DFT results

Compound	Space group	System	Theory	Remark	Result
HfZrO4	Pc	interstitial H, an ordered alloy, in its lowest form at each charge	r²SCAN	not checked against measurements	lowest principal value of the elastic dipole (positive if it expands the crystal) (charge -1, Fermi level at the valence band top) -2.0 eV; middle principal value of the elastic dipole (positive if it expands the crystal) (charge -1, Fermi level at the valence band top) 5.9 eV; highest principal value of the elastic dipole (positive if it expands the crystal) (charge -1, Fermi level at the valence band top) 9.1 eV
gas-phase dissociative electron attachment e⁻ + Mo(NtBu)Br → MoBr⁻ + NtBu	-	-	r²SCAN-D4//ωB97X-D3(BJ)	not checked against measurements	thermochemical threshold energy at 0 K 3.22 eV
a-In–Ga–Zn–O with cation ratio In:Ga:Zn = 3:1:2	-	O atom (bonded to 4 In; 2.70 Å from the defect) at interstitial H (charge -1; as a hydroxyl; nearest metals In at 2.3 Å, In at 2.4 Å, In at 2.4 Å, In at 2.8 Å and In at 2.9 Å)	HSE06 on r²SCAN geometries	such values missed their lab check; a learned potential made the glass; it may ionize in a larger cell; metals trap two of the electrons, and in HSE06 such forms are almost never as stable as charge +1	quadrupole coupling C_Q of ¹⁷O -1.25 MHz
(001)Si/Si4O5N2 structure	-	N atom (bonded to 1 B at 1.53 Å and 2 Si at 1.70 to 1.72 Å; bonded to the added B; 2.1 Å into the amorphous Si4O5N2 from the interface) at a Si dangling bond (backed by two N and one O) with B in place of the Si (charge 0; 1.6 Å into the amorphous Si4O5N2 from the interface) in a stack	PBEsol ΔSCF on HSE06 geometries	atoms' shifts narrowly missed their lab check; one small model of the interface	core-level N 1s binding-energy shift (relative to the mean line inside the amorphous Si4O5N2 without the defect) -0.17 eV; initial-state part of the N 1s shift (relative to the mean line inside the amorphous Si4O5N2 without the defect) 0.09 eV; final-state (screening) part of the N 1s shift (relative to the mean line inside the amorphous Si4O5N2 without the defect) -0.26 eV
the gas-phase ion-pair formation e⁻ + Ni(CO)3(NCMe) → Ni(CO)2(NCMe)⁻ + CO⁺ + e⁻	-	NCMe: acetonitrile	PBE0-D3(BJ)//ωB97X-D3(BJ)	not checked against measurements	thermochemical threshold energy at 0 K 14.68 eV
C	Fd-3m	Ni on C's site, in its lowest form at each charge	DD-r²SCAN	-	relaxation volume (charge -1, Fermi level at the valence band top) 8.9 Å³; relaxation volume (charge -1, Fermi level at the conduction band bottom) 8.0 Å³; slope of the formation energy with tensile biaxial strain in the (001) plane (charge -1, Fermi level at the valence band top) -466 meV/%; slope of the formation energy with tensile strain under uniaxial stress along [110] (charge -1, Fermi level at the valence band top) -230 meV/%
amorphous InGaZnO4 (a-InGaZnO4)	-	Zn atom (with a share of the trapped electrons; neighbours O at 1.92, 1.96 and 2.01 Å; nearest metal In at 2.63 Å; 2.15 Å from the defect) at an O vacancy holding one H (charge -1; as H on metal; the missing O was bonded to 2 In and 1 Zn; nearest metals In at 1.9 Å, Zn at 2.2 Å, In at 2.2 Å, Ga at 3.3 Å and Ga at 3.6 Å)	r²SCAN ΔSCF	not checked against measurements; a learned potential made the glass; it may ionize in a larger cell; metals trap two of the electrons, and in HSE06 such forms are almost never as stable as charge +1; includes a lasting rearrangement of the glass; without the cell's charged background, about 0.2 eV higher per unit of positive charge	core-level Zn 2p binding-energy shift (relative to its element's mean in the defect-free film) -0.49 eV
non-crystalline SiO2 with 4.1 surface OH groups per square nanometer	-	reaction [C4H11O2Si]* + Ru(tmm)(CO)3 → [C4H11O2Si]Ru(tmm)(CO)2* + CO (Ru(tmm)(CO)3 = tricarbonyl(trimethylenemethane)ruthenium) at a full inhibitor layer of butyltrihydroxysilane (bound by Si(nBu)(OH)3 + H* → SiC4H11O2* + H2O; 2.8 per nm²), less one molecule per cell,, slab cell with a surface area of 1.45 nm²	r²SCAN+rVV10	not checked against measurements; one patch of a glass that a learned potential made; the slab has a lower form	reaction energy (from the separated reactants to the adsorbed products) 0.82 eV; reaction energy (from the separated reactants to the separated products) 1.02 eV
molybdenum (Mo)	Im-3m, no. 229	step along [0-11] (that of faces tilted towards (100)) on the (211) surface, vicinal (12 5 5), 15.3 Å terraces, step height 1 ML, no reconstruction, Mo site with CN = 10 for r_cut = 3.25 Å	GGA-PBEsol	-	outward displacement from the bulk site (normal to the vicinal surface) -0.11 Å; mean change in its bond lengths from the bulk -1.4 %; centre of its occupied d states (relative to the Fermi level) -2.15 eV
ML NbOBr2 (structure type: NbOI2)	-	in a form with the cell's two metals shifted opposite ways, on its own relaxed lattice	r²SCAN+rVV10	not checked against measurements	energy relative to the polar form 3.78 meV per 8-atom cell
α-Al2O3	R-3c	C on O's site, charge +3, spin 1/2, about C1 symmetry, nucleus: Al with 5 O at 1.85 to 1.97 Å and 1 C at 2.18 Å, 2.18 Å from the atom with the most spin	HSE	the isotropic part lacks core polarization	principal ²⁷Al hyperfine value (smallest in size) 6.74 MHz; principal ²⁷Al hyperfine value (middle in size) 7.20 MHz; principal ²⁷Al hyperfine value (largest in size) 25.1 MHz
a-In–Ga–Zn–O with cation ratio In:Ga:Zn = 1:3:2	-	O atom (bonded to 1 In and 3 Zn; 2.82 Å from the defect) at interstitial H (charge -1; as a hydroxyl; nearest metals Ga at 2.4 Å, Zn at 2.6 Å, In at 2.9 Å, Zn at 3.0 Å and Zn at 3.0 Å)	r²SCAN	such values missed their lab check; a learned potential made the glass; metals trap two of the electrons, and in HSE06 such forms are almost never as stable as charge +1; includes a lasting rearrangement of the glass	quadrupole coupling C_Q of ¹⁷O 1.63 MHz; field-gradient asymmetry η 0.63
gaseous SiBr(CH3)3	-	10 Pa in 100 Pa of N2	unimolecular rate theory on r²SCAN-D4//PBE0-D3(BJ)	the same calculation in ωB97M-V missed its lab check on main-group rates; faster routes may be missing	log10 of the total one-step unimolecular decomposition rate in s⁻¹ (100 °C) -27.5; log10 of the total one-step unimolecular decomposition rate in s⁻¹ (200 °C) -18.0; log10 of the total one-step unimolecular decomposition rate in s⁻¹ (300 °C) -12.0; log10 of the total one-step unimolecular decomposition rate in s⁻¹ (400 °C) -8.1; temperature at which the total one-step unimolecular decomposition rate reaches 0.01 s⁻¹ 610 °C
wurtzite gallium(III) nitride	-	Co substitutional on Ga (Co(Ga)), net spin moment: 4 μB for charge 0, 3 μB for charge -1	DD-r²SCAN	-	mass-weighted displacement ΔQ between the charge states (0/-1) 0.89 amu^½ Å; largest displacement of an atom between the charge states (0/-1) 0.08 Å
MoO(NH2)* → MoO(NH)* + H* on the Mo/N-terminated β-Mo2N(001) surface	-	-	harmonic transition-state theory on optB88-vdW//rev-vdW-DF2	the same calculation in rev-vdW-DF2 missed its lab check on barriers; the program warned about an electronic state	log10 of the forward rate constant in s⁻¹ (200 °C) 2.2; log10 of the forward rate constant in s⁻¹ (300 °C) 4.1; log10 of the forward rate constant in s⁻¹ (400 °C) 5.5; log10 of the backward rate constant in s⁻¹ (300 °C, per site at unit coverages) 2.6
Si(111), with one H on each top Si atom	-	O atom (in H2O4Ru; bonded to Ru, and to 2 Si of the surface; one of 2 alike) of reacted RuO4 (split into Ru (on Si), 2 × OH (with H from the slab, on Si) and 2 × O (on Si)), coverage 0.87 per nm²	PBEsol ΔSCF on r²SCAN+rVV10 geometries	its lab check passed, but had no case like this; other products may be lower; less sure, as electrons probably drifted into a level that the hole pulls down	core-level O 1s binding energy (from the vacuum level of the adsorbate-free surface, calibrated to one measured line) 536.41 eV
3C-carborundum	-	Ni substitutional on Si (Ni(Si)), net spin moment: 1 μB for charge +1, 2 μB for charge 0	DD-r²SCAN	such values missed their lab check	relaxation energy (charge +1, from the geometry of charge 0) 0.26 eV; Huang Rhys factor (charge +1, from the geometry of charge 0) 4.2; effective phonon energy (charge +1, along the +1/0 configuration coordinate) 52 meV; relaxation energy (charge 0, from the geometry of charge +1) 0.29 eV; Huang Rhys factor (charge 0, from the geometry of charge +1) 4.4; effective phonon energy (charge 0, along the +1/0 configuration coordinate) 57 meV
β-Si3N4(0001) surface terminated with 6.0 NH2 and 6.0 NH per nm²	-	band of the antisymmetric C-H stretch of CH3 bonded to N (the lower in wavenumber of 2 such; 3 modes per cell) at the reacting site after the step N-H* + Hf(NMe2)4 → N-Hf(NMe2)3* + HNMe2, A_cell = 1.5 nm²	r²SCAN+rVV10	the product may have lower forms	mean length of the stretching bonds 1.104 Å; Cartesian force constant between the bond's two atoms (along the bond) 26.5 eV/Å²
zincite (zinc(II) oxide)	-	Cu substitutional on Zn (Cu(Zn)), charge 0, spin 1/2, about Cs symmetry, nucleus: Cu with 4 O at 1.89 to 2.01 Å, part of the defect and with the most spin	r²SCAN on HSE06 geometries	transition-metal guests' couplings missed their lab check; much of the isotropic part may be the PAW potential's error; its structure isn't quite that of the measured centre; the orbital term is left out, and may be large	isotropic ⁶³Cu hyperfine coupling a -195 MHz
bare Ru(0001) surface	-	trichloro(cyclopentadienyl)hafnium adsorbed on a full inhibitor layer of aniline (bound by aniline → C6H6N* + ½ H2; 1.9 per nm²), 1.57 nm² surface unit cell, gas-phase pressure of 10 Pa	transition-state theory on r²SCAN+rVV10	not checked against measurements; with estimated vibrations	log10 of the equilibrium fractional coverage by the intact molecule, ignoring reactions (250 °C) 0.0
gaseous BF3(NH3)⁺	-	doublet, in loosely held pieces, cation of: amminetrifluoroboron	ωB97X-D3(BJ)	-	shortest B-F distance 1.299 Å; B-N distance 4.097 Å
diamond-cubic germanium	-	Pt in an interstitial position (Pt(i)), minimum-energy geometry along the jump path	GGA-PBEsol	the same calculation in r2SCAN missed its lab check	lowest principal value of the elastic dipole (positive if it expands the crystal) (charge 0) 7.3 eV; middle principal value of the elastic dipole (positive if it expands the crystal) (charge 0) 7.3 eV; highest principal value of the elastic dipole (positive if it expands the crystal) (charge 0) 7.6 eV
sulfur diffusing through bulk copper	-	-	r²SCAN	this method missed its lab check	activation energy including any defect formation 1.47 eV
gas-phase dissociative ionization e⁻ + WCp2H → WCp2⁺ + H + 2 e⁻	-	-	ωB97M-V//ωB97X-D3(BJ)	not checked against measurements	thermochemical threshold energy at 0 K 8.72 eV